Formula  Method  Remark  Result
amorphous Sn-Zn oxide (Sn:Zn = 1:2)  HSE  a learned potential made the glass; not checked against measurements  average effective electron mass 0.255 m_e
amorphous ternary In-W-O oxide, In:W = 5:1 by atom count  r²SCAN  a learned potential made the glass; not checked against measurements  average effective electron mass 0.343 m_e; ion-clamped dielectric constant 4.26; density 6.73 g/cm³
non-crystalline In-Sn-Zn oxide with In, Sn and Zn in a 3:1:2 molar ratio  HSE  a learned potential made the glass; not checked against measurements  average effective electron mass 0.226 m_e
amorphous In-Ga oxide (In:Ga = 2:1)  TASK  a learned potential made the glass; not checked against measurements  average effective electron mass 0.264 m_e
amorphous ternary Ga-Zn-O oxide, Ga:Zn = 1:1 by atom count  TASK  a learned potential made the glass; not checked against measurements  average effective electron mass 0.326 m_e
amorphous In-Zn oxide (In:Zn = 2:1)  HSE  a learned potential made the glass; not checked against measurements  average effective electron mass 0.221 m_e
amorphous In-Nb oxide (In:Nb = 5:1)  TASK  a learned potential made the glass; not checked against measurements  average effective electron mass 0.373 m_e
amorphous In-Al-Zn oxide (In:Al:Zn = 3:1:2)  HSE  a learned potential made the glass; not checked against measurements  average effective electron mass 0.262 m_e
amorphous ternary In-Zn-O oxide, In:Zn = 1:1 by atom count  TASK  a learned potential made the glass; not checked against measurements  average effective electron mass 0.251 m_e
non-crystalline In-Ga-Zn oxide with In, Ga and Zn in a 5:1:3 molar ratio  r²SCAN  a learned potential made the glass; not checked against measurements  average effective electron mass 0.205 m_e
amorphous In-Al-Zn oxide (In:Al:Zn = 1:1:1)  TASK  a learned potential made the glass; not checked against measurements  average effective electron mass 0.383 m_e
amorphous In-Ga oxide (In:Ga = 1:2)  r²SCAN  a learned potential made the glass; not checked against measurements  average effective electron mass 0.251 m_e
amorphous ternary In-Zn-O oxide, In:Zn = 1:3 by atom count  r²SCAN  a learned potential made the glass; not checked against measurements  average effective electron mass 0.194 m_e
amorphous ternary In-W-O oxide, In:W = 14:1 by atom count  HSE  a learned potential made the glass; not checked against measurements  average effective electron mass 0.245 m_e
amorphous In-W-Zn oxide (In:W:Zn = 3:1:2)  HSE  a learned potential made the glass; not checked against measurements  average effective electron mass 0.365 m_e
non-crystalline In-Ga-Mg oxide with In, Ga and Mg in a 1:1:1 molar ratio  HSE  a learned potential made the glass; not checked against measurements  average effective electron mass 0.301 m_e
amorphous ternary In-Ga-O oxide, In:Ga = 1:5 by atom count  r²SCAN  a learned potential made the glass; not checked against measurements  average effective electron mass 0.272 m_e
non-crystalline In-Ga-Zn oxide with In, Ga and Zn in a 1:2:1 molar ratio  TASK  a learned potential made the glass; not checked against measurements  average effective electron mass 0.310 m_e
amorphous ternary In-Hf-O oxide, In:Hf = 5:1 by atom count  HSE  a learned potential made the glass; not checked against measurements  average effective electron mass 0.264 m_e
amorphous ternary Sn-Zn-O oxide, Sn:Zn = 1:1 by atom count  r²SCAN  a learned potential made the glass; not checked against measurements  average effective electron mass 0.225 m_e; ion-clamped dielectric constant 4.25; density 6.20 g/cm³
non-crystalline In-Ga-Zn oxide with In, Ga and Zn in a 1:4:1 molar ratio  HSE  a learned potential made the glass; not checked against measurements  average effective electron mass 0.285 m_e
non-crystalline In-Ga-Zn oxide with In, Ga and Zn in a 1:3:2 molar ratio  TASK  a learned potential made the glass; not checked against measurements  average effective electron mass 0.315 m_e
amorphous InGaZnO4 of low density (4.75 g/cm³)  r²SCAN  a learned potential made the glass; not checked against measurements  average effective electron mass 0.307 m_e
non-crystalline In-Ga-Zn oxide with In, Ga and Zn in a 3:2:1 molar ratio  r²SCAN  a learned potential made the glass; not checked against measurements  average effective electron mass 0.224 m_e